At the rev-vdW-DF2 level, surface-bound Al(CH3CH(CH2)CH3)2F on NiAl(100) with aluminum termination (remark: some starts fell apart, so it may be short-lived) shows a change in zero-point vibrational energy (ZPVE) upon adsorption of -0.08 eV, a Bader net charge Q_ads of -0.59 e, an adsorbate-induced work function change, one adsorbate per 1.49 nm² of -0.26 eV and a highest adsorbate normal-mode frequency (harmonic approximation) of 2993 cm^-1.
At the rev-vdW-DF2 level, the AlHF2/Pt(111) adsorption system shows a change in zero-point vibrational energy (ZPVE) upon adsorption of 0 eV, a Bader net charge Q_ads of 0.06 e, an adsorbate-induced work function change, one adsorbate per 1.29 nm² of 0.31 eV and a highest adsorbate normal-mode frequency (harmonic approximation) of 1848 cm^-1.
According to rev-vdW-DF2, Ru(C6H6)(chd) adsorbed on Al/Ru-terminated RuAl(110) (chd: 1,3-cyclohexadiene) has a change in zero-point vibrational energy (ZPVE) upon adsorption of -0.05 eV, a Bader net charge Q_ads of -0.20 e, an adsorbate-induced work function change, one adsorbate per 1.77 nm² of -0.58 eV and a highest adsorbate normal-mode frequency (harmonic approximation) of 3095 cm^-1.
At the rev-vdW-DF2 level, HCHO on the (101) face of Al/Cu-terminated θ-CuAl2 shows a change in zero-point vibrational energy (ZPVE) upon adsorption of 0.09 eV, a Bader net charge Q_ads of -1.44 e, an adsorbate-induced work function change, one adsorbate per 1.41 nm² of -0.05 eV and a highest adsorbate normal-mode frequency (harmonic approximation) of 2962 cm^-1.